Calculated properties

According to PBEsol + harmonic transition-state theory on rescaled r2SCAN geometries and vibrations, nitrogen hopping between interstitial positions in cubic Ir [Fm-3m] (NH<sub>3</sub> and H<sub>2</sub> partial pressures of 1 bar each, dilute-solution approximation, compound formation neglected) (remark: the same calculation in r2SCAN missed its lab check on diffusivities) has a log₁₀[Φ/(atoms m⁻¹ s⁻¹)] at 100 °C of -56.3, a log₁₀[Φ/(atoms m⁻¹ s⁻¹)] at 400 °C of -20.6 and a log₁₀[Φ/(atoms m⁻¹ s⁻¹)] at 800 °C of -3.8.